Task: estimate the r2SCAN+rVV10 result for BaPdSb2 (space group Cmcm).
Answer: volume-specific absorption cross-section σ_abs/V of a small sphere in H₂O (400–700 nm) 21 μm²/μm³ and volume-specific absorption cross-section σ_abs/V of a small sphere in H₂O (700–1350 nm) 7.5 μm²/μm³

Q: What does r2SCAN give for Mg22SrZn6 (space group Fm-3m)?
A: The volume-specific absorption cross-section σ_abs/V of a small sphere in H₂O (400–700 nm) is 9.4 μm²/μm³ and the volume-specific absorption cross-section σ_abs/V of a small sphere in H₂O (700–1350 nm) is 2.3 μm²/μm³.